Simulation summary

Compound  Symmetry  System  Theory  Remark  Result
dissociation of adsorbed CH3C(CH)O into CH3CCH* and O* on Al-terminated NiAl(100)  -  -  RPBE//rev-vdW-DF2  not checked against measurements  reaction energy at infinite separation of the adsorbed species -0.67 eV
InP  -  pair made of a substitutional Si impurity at the In site and a substitutional O impurity at the P site, charge +2, Cs symmetry, atom: the defect's O, with 1 Si and 1 In as neighbours  r2SCAN  the defect has a further local mode, which wasn't calculated  largest wavenumber from the one-atom partial Hessian (rest of the lattice frozen) 706 cm⁻¹; single-atom vibrational frequency along the axis of intermediate stiffness with all other atoms frozen 267 cm⁻¹; lowest principal Einstein frequency of the atom with the rest of the lattice held fixed 225 cm⁻¹
bilayer of HfSSe (Se-Hf-S from the bottom) on GaSe sliding from AbbA BcA to AbbA CaB stacking  -  stacking notation starts at the bottom, capitals mark anions, common in-plane lattice imposed on the layers  r2SCAN+rVV10  not checked against measurements  in-plane lattice constant 3.720 angstrom; isotropic in-plane strain imposed on the GaSe layer -0.84 %; biaxial strain of the HfSSe (Se-Hf-S from the bottom) layer 0.89 %; magnitude of the electrostatic potential drop across a lone HfSSe layer on this lattice 0.071 V; change in the electrostatic potential step (top vacuum minus bottom vacuum) 82.7 mV; 2D switchable OOP polarization (half the absolute change in dipole moment per area) 0.366 pC/m
cubic PtAl2  Fm-3m  Ga diffusion via vacancies, occupying the Al lattice site, associated with a missing Al atom  r2SCAN  not checked against measurements  Eb(solute–vacancy), with Eb > 0 for attraction 0.08 eV
S in place of one Si atom 5.4 Å below the Si-terminated C49-TiSi2(021) surface  -  axes a < c < b  rev-vdW-DF2  the real surface would probably be partly covered by its own adatoms  Δz of S from the topmost clean-surface atoms (positive outward) -5.36 angstrom; off-site displacement of S 0.16 angstrom; shortest d(S–Si) 2.44 angstrom; shortest d(S–Ti) 2.56 angstrom; net Bader charge of S -1.22 e; maximum host-atom displacement 0.47 angstrom
ordered Hf0.5Zr0.5O2  Pc  pair made of a substitutional N impurity at the O site and a substitutional N impurity at the O site, polar orthorhombic phase, Hf and Zr in alternate (001) planes, charge +3, spin 1/2, on the O site with 2 Hf and 1 Zr at a mean 2.11 Å and the O site with 2 Hf and 2 Zr at a mean 2.19 Å, about C1 symmetry, nucleus: O with 2 Zr at 1.97 to 2.15 Å and 1 Hf at 2.09 Å, 3.07 Å from the atom with the most spin  HSE06  -  isotropic hyperfine parameter a for ¹⁷O -2.02 MHz; anisotropic ¹⁷O hyperfine coupling constant b (A∥ = a + 2b) -3.92 MHz; integrated spin magnetization in the atom's Voronoi volume 0.025 electrons; integrated p spin density inside the atomic PAW sphere 0.019 electrons
hydroxylated wurtzite ZnO(0001) (5.6 bridging OH/nm²)  -  surface Zn atom (bonded to 3 O, and to Cl of the adsorbate; 1.3 Å below the adsorbate-free surface's top heavy atom) beside reacted SiHCl3 (split into Cl2HSi (on O) and Cl (on Zn)), 0.92 nm⁻² coverage  r2SCAN on r2SCAN+rVV10 geometries  the slab has an unscreened polarization field; other products may be lower  Zn Bader charge (ground state) 1.24 e; Bader charge on core-ionised Zn, counting the hole's positive charge 1.82 e
Y  P63/mmc  cleavage on the (0001) plane, cut between atomic planes 2.85 Å apart  r2SCAN  a lower, probably false magnetic state was set aside  decohesion energy without relaxation at a separation of 1.15 Å beyond the equilibrium interplanar spacing 0.720 J m⁻²; decohesion energy without relaxation at a separation of 1.4 Å beyond the equilibrium interplanar spacing 0.927 J m⁻²; decohesion energy without relaxation at a separation of 1.9 Å beyond the equilibrium interplanar spacing 1.302 J m⁻²; decohesion energy without relaxation at a separation of 2.6 Å beyond the equilibrium interplanar spacing 1.696 J m⁻²; decohesion energy without relaxation at a separation of 3.6 Å beyond the equilibrium interplanar spacing 2.028 J m⁻²; decohesion energy for complete rigid separation 2.224 J m⁻²
shorted Pt(111)/w-Al0.67Sc0.33N(0001)/Au(111) stack, listed bottom/film/top  -  8 cation planes thick, ordered alloy with zigzag chains of the rarer cation, fcc Pt and fcc Au strained to fit the film, abrupt single-domain model, polarized away from the top interface  TASK on r2SCAN+rVV10 geometries  the same calculation in HSE06 missed its lab check  Φn (P pointing away from the interface) 2.86 eV; electron Schottky barrier height with polarization pointing toward the interface 2.63 eV; p-type SBH (polarization away from the interface) 1.02 eV; hole SBH at the interface on the head side of the polarization vector 1.26 eV
hexagonal NbSi2  P6_222  substitutional Os impurity at the Nb site  r2SCAN  -  Os Bader charge -1.01 e; local magnetic moment on Os 0 Bohr magnetons; relaxation volume -6.5 Å3; shortest Os-Si interatomic distance 2.58 angstrom; shortest Os-Nb interatomic distance 3.26 angstrom
the reaction 5 Ni(Me-amd)2(g) + 7/2 Al(CH3)3(g) → Ni5Al3(s) + 1/2 Al(Me-amd)(CH3)2(g) + 19/2 CH3CHNCH3(g) + 19/2 HCN(g) + 19/2 CH4(g)  -  Me-amd: N,N'-dimethylacetamidinate  optB88-vdW//rev-vdW-DF2  this method missed its lab check, putting depositions too far uphill  reaction energy (electronic) 1.95 eV; free energy change of the reaction at 200 °C, 1 bar of each gas -12.91 eV; free energy change of the reaction at 300 °C, 1 bar of each gas -15.70 eV; free energy change of the reaction at 400 °C, 1 bar of each gas -18.45 eV
Si  -  pair made of C in an interstitial position and a Sn substitutional, N↑ − N↓ equivalent to 0 μB at q = 0 and 1 μB at q = -1  HISS  such barriers missed their lab check, and real ones can be far lower  classical thermal barrier for electron capture from the 1D configuration-coordinate model, starting charge state 0 0.00 eV; Marcus barrier for conduction-band electron capture by the 0 charge state 0.00 eV
amorphous Ga-Zn mixed oxide with a molar Ga-to-Zn ratio of 5:1  -  O atom (neighbours Ga at 1.85 Å (which has 4 O), Ga at 1.92 Å (4 O), Ga at 1.97 Å (4 O); 1.42 Å from the defect) at an O vacancy (charge +2; the missing O was bonded to 3 Ga; nearest metals Ga at 2.0 Å, Ga at 2.2 Å, Ga at 2.2 Å, Ga at 3.1 Å and Ga at 3.6 Å)  r2SCAN with half a core hole  such values missed their lab check; a learned potential made the glass  O K-edge absorption onset shift relative to the same atom without the defect -0.08 eV; O K-edge absorption centroid shift relative to the same atom without the defect -0.79 eV
tetragonal ordered Mg0.5Zn0.5Se  P-4m2  substitutional Li impurity at the Zn site, chemically ordered alloy  r2SCAN+rVV10 with HSE06 band edges  a further charge may be stable; this method missed its lab check  highest stable charge state 0.00 e; minimum stable charge state -1 e
aqueous germanium–hydrogen bond oxidation in the Ge(SiH3)(OH)2–H cluster model of SiGe with H2O2 as the oxidant  -  3 additional explicit water molecules, 1 M etchant, stepwise oxidation  B3LYP-D4/C-PCM  this method missed its lab check; ωB97M-V's barriers for Ge and SiGe are far above those from measured etch rates  rise in G at 25 °C evaluated between the same two points as the ωB97M-V barrier 130.5 kJ/mol
Zr on Ru's site in amorphous Ru70Ta30  -  mean over sites  r2SCAN  not checked against measurements; a learned potential made the glass; only 2 sites gave a value; sites were chosen for an easy hop of the host's atom  migration barrier into a neighboring Ru vacancy 0.29 eV
amorphous In-Ga mixed oxide with a molar In-to-Ga ratio of 1:1  -  In atom (bonded to 6 O; 3.77 Å from the defect) at an O vacancy with one H 2.1 Å away (charge -1; as H on metal; the missing O was bonded to 3 Ga; the metals nearest to the vacant site are Ga at 1.7 Å, In at 1.7 Å, Ga at 2.7 Å, Ga at 3.3 Å and Ga at 3.4 Å)  LAK on r2SCAN geometries  such values missed their lab check, which had only other elements; a learned potential made the glass; metals trap two of the electrons, and in HSE06 such forms are almost never as stable as charge +1; includes a lasting rearrangement of the glass  indium-115 quadrupolar coupling C_Q 100 MHz
cubic BAs  F-43m  interstitial Ti, charge +1, 3 unpaired electrons, no free-carrier scattering, 1e20 defects/cm³  HSE06 (partly with r2SCAN force constants) + T-matrix and Boltzmann transport  the same calculation in r2SCAN missed its lab check on dopants that give free carriers; leaves out scattering by the defect's spin or reorientation  κph at T = 200 K 205 W/mK; κph at T = 400 K 111 W/mK; κph at T = 600 K 85.2 W/mK
polar orthorhombic (Pca21) HfO2 with Al on 3.12% of the cation sites and H on 1.56% of the anion sites  -  zero stress, one Hf31AlO63H SQS supercell, coherent switching path through the t-phase  r2SCAN  not checked against measurements; the tetragonal structure is distorted  transition-state energy for polarization switching, relative to the initial polar state 74.3 meV per formula unit; reaction energy of polarization switching, E_final − E_initial, without dopant rearrangement 15.2 meV per formula unit; half of the polarisation reversal 2P_s along the c-axis 49.8 μC cm⁻²
solid C2H9B3Cl2N4 (SMILES CN(C)B1NB(Cl)NB(Cl)N1)  -  molecular crystal in the P-1 structure, primitive cell of 4 formula units  rev-vdW-DF2  -  average B-Cl bond distance 1.802 angstrom; average B-N bond distance 1.431 angstrom; intermolecular d_min(Cl···H) 2.43 angstrom; nearest B–B distance between neighbouring molecules 3.35 angstrom; nearest C–C distance between neighbouring molecules 3.23 angstrom
a-In2O3  -  O atom (bonded to 3 In; 3.91 Å from the defect) at an O vacancy holding one H (charge +1; as H on metal; the missing O was bonded to 3 In; nearest metals In at 2.1 Å, In at 2.2 Å, In at 2.3 Å, In at 3.1 Å and In at 3.2 Å)  HSE06 on r2SCAN geometries  such values missed their lab check; a learned potential made the glass  oxygen-17 quadrupolar coupling C_Q 6.48 MHz
clean Ni(111) single-crystal surface  -  ordered monolayer of the thiol C8H18S (R-SH → RS* + ½ H2, R = octyl), grafting density 5.5 molecules/nm², 2 per simulation cell  BEEF-vdW on rev-vdW-DF2 geometries  not checked against measurements; uncertain by about 0.2 μB  coating-induced spin moment change of the ferromagnetic slab -0.3 μB per molecule
monoclinic ZrO2  P21/c  Ir on Zr's site, charge 0, spin 1/2, about C1 symmetry, nucleus: Zr with 7 O at 2.06 to 2.32 Å, 3.36 Å from the atom with the most spin  HSE06  hardly checked against measurements for such a metal; the isotropic part is numerically unsure by about 3 MHz; the isotropic part lacks core polarization  ⁹¹Zr hyperfine interaction tensor eigenvalue closest to zero -9.51 MHz; A(⁹¹Zr) principal value (middle in magnitude) -9.85 MHz; ⁹¹Zr principal hyperfine coupling constant of largest magnitude -12.8 MHz
amorphous In-Zn mixed oxide with a molar In-to-Zn ratio of 5:1  -  In atom (bonded to 6 O; 2.73 Å from the defect) at interstitial H (charge +1; as a hydroxyl; nearest metals Zn at 2.5 Å, In at 2.6 Å, In at 2.7 Å, In at 2.9 Å and In at 3.1 Å)  HSE06 on r2SCAN geometries  such values missed their lab check, which had only other elements; a learned potential made the glass  indium-115 quadrupolar coupling C_Q 368 MHz
amorphous In-Ga-Zn-O (In:Ga:Zn = 2:1:1)  -  H atom (neighbours In at 1.81 Å (which has 4 O), In at 1.94 Å (5 O); nearest O at 2.61 and 2.69 Å) at an O vacancy holding one H (charge +1; as H on metal; the missing O was bonded to 3 In; nearest metals In at 1.9 Å, In at 2.1 Å, In at 2.3 Å, In at 3.1 Å and Ga at 3.3 Å)  r2SCAN  such values missed their lab check, which had only other elements; a learned potential made the glass  ²H C_Q 0.059 MHz; quadrupolar asymmetry 0.29
zinc-blende Si0.5Ge0.5  -  pair made of a Si vacancy and a substitutional B impurity at the Si site, ordered-alloy cell, N↑ − N↓ equivalent to 1 μB with defect charge -2 and 0 μB with defect charge -3  r2SCAN  the spin is unsure; the same atoms are lower as another defect; the pair isn't bound at some charges; one charge would lose its carrier to a band; this method missed its lab check  (3-/2-) charge transition level above the VBM 0.84 eV; (3-/2-) charge transition level below the CBM -0.06 eV
C-type Y2O3  -  pair made of a substitutional N impurity at the O site and a substitutional Hf impurity at the Y site, charge +1, spin 1/2, on the Y site with 6 O at a mean 2.28 Å, about C1 symmetry, nucleus: O with 4 Y at 2.21 to 2.34 Å, 4.66 Å from the atom with the most spin  HSE06  -  isotropic hyperfine parameter a for ¹⁷O -4.96 MHz; anisotropic ¹⁷O hyperfine coupling constant b (A∥ = a + 2b) -2.16 MHz; ¹⁷O nuclear quadrupole coupling e²Qq/h -0.82 MHz; η_EFG 0.65; integrated spin magnetization in the atom's Voronoi volume 0.012 electrons; Ns↑ − Ns↓ in the atom's PAW sphere 0.001 electrons
tetragonal WSi2  I4/mmm  C at a vacancy trap on the W sublattice  RPBE on rescaled r2SCAN geometries  not checked against measurements  log10 of the vacancy concentration per host atom required to trap 50% of the C at 100 °C -21.9; log10 of the vacancy concentration per host atom required to trap 50% of the C at 400 °C -12.1; log10 of the vacancy concentration per host atom required to trap 50% of the C at 800 °C -7.5
amorphous Ga-Zn mixed oxide with a molar Ga-to-Zn ratio of 2:1  -  hydroxyl's H at interstitial H (charge -1; with two electrons trapped on metals)  r2SCAN  such values missed their lab check, which had only other elements; a learned potential made the glass; some sites may ionize in a larger cell; some sites aren't minima in HSE06; most sites include a lasting rearrangement of the glass  avg. absolute ²H QCC (C_Q, 10 sites, attached O bonded to 1 Ga + 2 Zn) 0.228 MHz
amorphous In-Ga-Zn-O (In:Ga:Zn = 1:3:6)  -  O atom (bonded to 1 Ga and 2 Zn; 3.65 Å from the defect) at interstitial H (charge -1; as a hydroxyl; nearest metals Zn at 2.3 Å, Zn at 2.5 Å, Ga at 2.6 Å, Ga at 2.6 Å and Zn at 2.7 Å)  LAK on r2SCAN geometries  such values missed their lab check; a learned potential made the glass; it may ionize in a larger cell; metals trap two of the electrons, and in HSE06 such forms are almost never as stable as charge +1  oxygen-17 quadrupolar coupling C_Q 4.44 MHz
thermal ALD of NiSi on Ni/Si-terminated NiSi(111) from Ni(EtCp)2, then Si2H6  -  doses: 10 Pa for 2 s then 100 Pa for 10 s, with 5 s purges  a mean-field microkinetic model on r2SCAN+rVV10//rev-vdW-DF2 (worse than guessing on published processes)  this model missed its lab check; growth from the precursor alone may be false; the model has no sink for the precursor's carbon, so any that stays limits growth; no growth of NiSi, with solid SiC favoured; that may be false, as this functional puts deposition too far uphill; not yet steady  net GPC (Ni, 300 °C) 0.049 atoms/nm²; net GPC (Si, 300 °C) 0.098 atoms/nm²
amorphous In-Ga oxide (In:Ga = 1:5)  -  Ga atom (bonded to 5 O; to 4 O without the defect; 3.79 Å from the defect) at an O vacancy with two H 3.9 and 4.1 Å away (charge 0; as two H on metals; the missing O was bonded to 3 Ga; the metals nearest to the vacant site are Ga at 2.1 Å, Ga at 2.1 Å, Ga at 2.8 Å, Ga at 2.9 Å and Ga at 2.9 Å)  HSE06 on r2SCAN geometries  such values missed their lab check; a learned potential made the glass; includes a lasting rearrangement of the glass  C_Q(⁷¹Ga) 16.7 MHz